Q: What does PBEsol on HSE06 geometries give for a Si(B)-Si(B) pair in zinc-blende boron nitride (charge +1, spin 1/2, about C2v symmetry, nucleus: N with 3 B at 1.55 to 1.57 Å and 1 Si at 1.70 Å, 1.7 Å from the atom with the most spin, mean of 4 alike)?
A: The isotropic part of the nitrogen-14 hyperfine tensor is 14.7 MHz, the dipolar hyperfine coupling T of ¹⁴N (A∥ = A_iso + 2T) is 1.52 MHz, the ¹⁴N nuclear quadrupole coupling constant is -0.62 MHz and the integrated spin magnetization in the atom's Voronoi volume is 0.035 electrons.

Task: estimate the r2SCAN+rVV10 result for the reaction Si-O + H2S → Si-SH + H-O of one molecule with one Si-O bond in amorphous SiOCN with 11% H (modelled as Si40O40N18C10H14) (at one 1.63 Å bond picked for a low transition state, with the attacked Si bonded to 4 O, and the leaving O to 2 Si at an angle of 156° to the bond, at the transition state) (remark: the glass is a bond-switching model).
Answer: imaginary normal-mode frequency with the remainder of the glass matrix immobilized 106 cm⁻¹, Si–O distance (attacked atom to leaving atom) 1.85 Å, Si···S separation of the attacked centre and the guest molecule's S 2.49 Å, distance between the S of the molecule and the transferred H 1.76 Å and distance of the transferred hydrogen atom from the leaving oxygen atom 1.11 Å

Q: What does HSE06 (partly with r2SCAN force constants) + T-matrix give for Feᵢ in corundum (alumina) (charge state +2) (remark: not checked against measurements; the defect's scattering is probably a little low; a charged defect's resonance can depend on the cell's size)?
A: The lowest resonance frequency of phonon scattering from scattering phase shifts, sharp and broad resonances alike is 7.3 THz.

Task: estimate the r2SCAN+rVV10 result for α-cristobalite SiO₂(101) in reconstructed form, with surface NH₂, after adsorption of 2.5 HF per nm² (surface area of 1.63 nm² per cell) (remark: the surface is metastable, as it has a lower form).
Answer: energy of the highest occupied electronic state in the slab's upper half, with the vacuum level at zero -6.10 eV and CBM of the slab's upper half vs. vacuum -0.87 eV

Task: estimate the r2SCAN+rVV10 result for CF₂/Ge(111)-(2×2) adatom/rest-atom reconstruction (bare) (molecular adsorbate, areal density 0.60 nm⁻²) (remark: this method missed its lab check; at best metastable, as a reacted form is lower in r2SCAN+rVV10; a bond of the surface opens).
Answer: adsorption energy, negative when adsorption is favourable -1.96 eV

Task: estimate the r2SCAN on r2SCAN+rVV10 geometries result for one triplet O2 molecule in amorphous Nb2O5 (at one cell's bottleneck, in a ring of 8 Nb and 8 O atoms, centred 1.94 Å from the nearest atom of the undisturbed glass, closest contact O to O 2.37 Å) (remark: not checked against measurements; a learned potential made the glass; bonds of the glass change; the search can miss sites where the gas takes an electron or reacts; a lower path may be missing; counted from a lower form of the glass).
Answer: migration barrier from the lowest-energy site to the highest saddle point on the most favorable path through the glass 1.97 eV

Q: What does HSE06 on r2SCAN+rVV10 geometries give for a free-standing (011) slab of polar orthorhombic (Pca21) Hf₀.₅Zr₀.₅O₂ with 8 cation layers (c is the polar axis, cation planes alternate between Hf and Zr, in-plane strain -3% (biaxial), nothing adsorbed) (remark: not checked against measurements)?
A: The bulk energy difference ΔE (equally strained parent crystal minus unstrained monoclinic P21/c) is 141.5 meV per cation.

Task: estimate the r2SCAN+rVV10 result for the wurtzite polymorph of GaN with As substituting for 2.08 of every 100 anions (no applied stress, Ga₄₈N₄₇As supercell, polarization reversed uniformly by way of the layered hexagonal phase) (remark: this method missed its lab check; real films switch at far lower fields).
Answer: homogeneous-switching coercive field from the path's steepest slope, forward 38.3 MV/cm and intrinsic Ec from the steepest slope of the path (backward) 38.5 MV/cm

Q: What does transition-state theory with Eckart tunneling on PW6B95-D3(BJ)//ωB97X-D3(BJ) give for the gas-phase ligand-exchange reaction ZnH(C₂H₅) + SiH₄ → ZnH₂ + SiH₃CH₂CH₃ (remark: not checked against measurements)?
A: The decadic logarithm of the reaction rate constant in cm³ per molecule per second at 100 °C in the high-pressure limit is -30.8, the decadic logarithm of the reaction rate constant in cm³ per molecule per second at 200 °C in the high-pressure limit is -27.1, the decadic logarithm of the reaction rate constant in cm³ per molecule per second at 300 °C in the high-pressure limit is -24.6 and the decadic logarithm of the reaction rate constant in cm³ per molecule per second at 400 °C in the high-pressure limit is -22.8.

Q: What does DFT-PBEsol give for lanthanum- and hydrogen-doped tetragonal Hf₀.₅Zr₀.₅O₂ (space group P42/nmc) with La on 6.25% of the cation sites and H on 3.12% of the anion sites (fully relaxed, single Hf₁₅Zr₁₅La₂O₆₂H₂ SQS) (remark: the same calculation in r2SCAN+rVV10 missed its lab check)?
A: The energy relative to the polar o-phase (Pca2_1) is 40.4 meV per formula unit.

Task: estimate the collision-limit rate theory on CCSD(T)//ωB97X-D3(BJ) result for the gas-phase ligand-exchange reaction Ti(C₂H₅)₂F₂ + Zn(C₂H₅)₂ → Ti(C₂H₅)₃F + Zn(C₂H₅)F (remark: not checked against measurements; no saddle was found, and the real rate may be far lower).
Answer: upper bound on log10 k_HPL at 100 °C (k in cm³/molecule/s) -25.1, upper bound on log10 k_HPL at 200 °C (k in cm³/molecule/s) -21.7, upper bound on log10 k_HPL at 300 °C (k in cm³/molecule/s) -19.6 and upper bound on log10 k_HPL at 400 °C (k in cm³/molecule/s) -18.0

Q: What does rev-vdW-DF2 give for the surface reaction MoO₂Br₂(ads) + SiCl₃(ads) → MoO₂Br(ads) + SiBrCl₃(ads) on Si-terminated Mo₅Si₃(110) (remark: this method missed its lab check; only an estimate, as no saddle converged)?
A: The energy barrier measured from the isolated adsorbed reactants is 1.41 eV.

Q: What does RPBE give for P solute atom at the [11̄0]-axis Σ11 symmetric tilt CSL boundary on the (332) plane of fcc Cu (A = 1.20 nm² per solute) (remark: the same calculation in r2SCAN missed its lab check)?
A: The ΔE_seg for the most stable segregation site, bulk Cu substitutional reference (negative = attractive) is -0.51 eV.

Q: What does r2SCAN+rVV10 give for ZrO₂ (monoclinic, P21/c) with an Se anion-site fraction of 3.12% (Zr₃₂O₆₂Se₂ supercell, zero stress)?
A: The lattice parameter β of the monoclinic cell is 98.6 degrees and the V per cation is 35.48 Å³.

Task: estimate the ωB97X-D3(BJ) result for the exit-channel complex of the gas-phase ligand exchange VCl₄ + Al(N(CH₃)₂)3 → V(N(CH₃)₂)Cl₃ + Al(N(CH₃)₂)2Cl (multiplicity = 2).
Answer: S − ΣS(free reactants) at 298 K, 1 bar -179.9 J/(mol K), bond length d_V–N of the additional bond between the two reacting species 2.03 Å, V-N MBO (additional reactant–reactant bond) 0.66, bond length d_Cl–Al of the additional bond between the two reacting species 2.19 Å, Cl-Al MBO (additional reactant–reactant bond) 0.82 and Hirshfeld group charge Q of the atoms originating from the first reactant -0.37 e

Task: estimate the DD-PBE0 on HSE06 geometries result for Si on C's site in 3C-SiC (space group F-43m) (3C polytype, charge +1, spin 1/2, about Cs symmetry, nucleus: Si with 3 C at 1.87 to 1.88 Å and 1 Si at 2.16 Å, 2.16 Å from the atom with the most spin) (remark: the isotropic part lacks core polarization).
Answer: A_iso(²⁹Si) 8.52 MHz and ²⁹Si anisotropic hyperfine parameter b (with A∥ = a + 2b) -1.17 MHz

Q: What does optB88-vdW//rev-vdW-DF2 give for the reaction H2* → 2 H* on Co/Si-terminated CoSi(100) precovered with 13.7 Si per nm² (in-plane cell area 1.17 nm²) (remark: not checked against measurements)?
A: The reaction energy with each species adsorbed separately is -0.97 eV.

Task: estimate the PW6B95-D3(BJ)//ωB97X-D3(BJ) result for the gas-phase proton-transfer reaction Ta(CH₃O)₄(OH) + H₂O → Ta(CH₃O)₃(OH)₂ + CH₃OH (remark: the same calculation in ωB97M-V missed its lab check on transition metals' reaction enthalpies).
Answer: enthalpy of reaction at 298 K 12.1 kJ mol⁻¹

Q: What does PW6B95-D3(BJ)//ωB97X-D3(BJ) give for the gas-phase proton-transfer reaction Ni(CH₂CHCH₂)₂ + HI → Ni(CH₂CHCH₂)I + CH₃CHCH₂ (remark: the same calculation in ωB97M-V missed its lab check on transition metals' reaction enthalpies)?
A: The enthalpy of reaction at 298 K is -47.4 kJ mol⁻¹.

Q: What does rev-vdW-DF2 give for an ordered monolayer of the carboxylic acid C13H23F3O2 (R-COOH → RCOO* + ½ H2, R = 12,12,12-trifluorododecyl) on clean NiAl(110) surface (molecules packed at 3.46 per nm², 2 to a cell) (remark: this kind of calculation missed its lab check)?
A: The monolayer thickness (top atom of the uncoated surface to top atom of the molecules, excluding H) is 13.7 Å.

Q: What does harmonic transition-state theory on RPBE//rev-vdW-DF2 give for the surface dissociation step HCO* + * → CH* + O* on Al/Ru-terminated RuAl(110)?
A: The lg(k_fwd/s⁻¹) at 200 °C is 7.2, the lg(k_fwd/s⁻¹) at 300 °C is 8.2, the lg(k_fwd/s⁻¹) at 400 °C is 9.0 and the log10 kb (s⁻¹ per site, unit coverages) at 300 °C is 1.3.

Task: estimate the DFT (r2SCAN) result for a Zn atom (bonded to 4 O; 2.37 Å from the defect) at interstitial H (charge -1; as a hydroxyl; nearest metals Zn at 2.4 Å, Zn at 2.4 Å, Ga at 2.6 Å, In at 2.7 Å and Ga at 3.0 Å) in amorphous In-Ga-Zn-O (In:Ga:Zn = 1:3:6) (remark: such values missed their lab check; a learned potential made the glass; metals trap two of the electrons, and in HSE06 such forms are almost never as stable as charge +1; includes a lasting rearrangement of the glass).
Answer: electric quadrupole interaction constant C_Q(⁶⁷Zn) 37.9 MHz and quadrupolar asymmetry parameter ηQ 0.56

Q: What does DD-RSH-CAM give for Rh on Cd's site in zinc-blende CdS (space group F-43m)?
A: The ZPL (e⁻ capture at q = +1) is 2.26 eV, the relaxation energy for electron capture in charge state +1 is 0.52 eV, the average phonon energy for electron capture in charge state +1 is 35 meV, the lower limit of the Huang-Rhys parameter for electron capture at q = +1 is 14.8, the classical barrier height Eb for radiationless electron capture at defect charge +1 is 1.45 eV and the peak photon energy emitted if electron capture by the +1 charge state is radiative is 1.74 eV.

Q: What does DFT (r2SCAN) give for an O atom (bonded to 3 In; 3.61 Å from the defect) at an O vacancy (charge 0; the missing O was bonded to 3 In; nearest metals In at 2.1 Å, In at 2.2 Å, In at 2.8 Å, In at 3.6 Å and In at 3.6 Å) in amorphous In-Ga-Zn oxide (In:Ga:Zn = 10:1:1) (remark: such values missed their lab check; a learned potential made the glass; it may ionize in a larger cell; includes a lasting rearrangement of the glass)?
A: The ¹⁷O QCC (C_Q) is 5.00 MHz and the quadrupolar asymmetry parameter ηQ is 0.58.